Computed values

With PBEsol, we obtain for a sheet of VSnSe$_{2}$S$_{2}$ (remark: doubtful: the cell and its end members may not have kept one structure) a mixing enthalpy ΔH$_{mix}$ with respect to VSnSe$_{4}$ and VSnS$_{4}$ in the same 2D structure of -4.903 meV per atom.